We ran HSE on Ca on Al's site next to Mg on Al's site in wurtzite AlN [P63mc] (charge 0, spin 1, about Cs symmetry) (remark: the ground state is unsure) and found that its net spin on all the Al atoms is -0.01 electrons, its net spin on all the Ca atoms is 0.10 electrons, its net spin on all the Mg atoms is 0.00 electrons and its net spin on all the N atoms is 1.91 electrons.
We ran r2SCAN on HSE06 geometries on a substitutional Ca impurity at the Al site (Ca<sub>Al</sub>) in alpha-Al<sub>2</sub>O<sub>3</sub> [R-3c, no. 167] (defect charge +2, electron spin 3/2, point symmetry ~C3) (remark: the ground state is unsure) and found that its net spin on all the Al atoms is -0.04 electrons, its net spin on all the Ca atoms is 0.04 electrons and its net spin on all the O atoms is 3.00 electrons.